Simulation summary

Q: What does HSE give for BiHf2NaO6 (Amm2, no. 38)?
A: The calculated min. direct gap is 4.94 eV, the mass density is 8.30 g cm⁻³ and the energy relative to the most stable decomposition products is 43 meV/atom.

Q: What does HSE give for cubic double perovskite barium magnesium tungstate?
A: The calculated min. direct gap is 4.39 eV.

Q: What does r2SCAN+U give for Co2Na3O5 (C2/m, no. 12)?
A: The calculated min. direct gap is 1.26 eV.

Q: What does r2SCAN+rVV10 give for BaCs2Te2 (Ibam, no. 72)?
A: The calculated min. direct gap is 2.58 eV.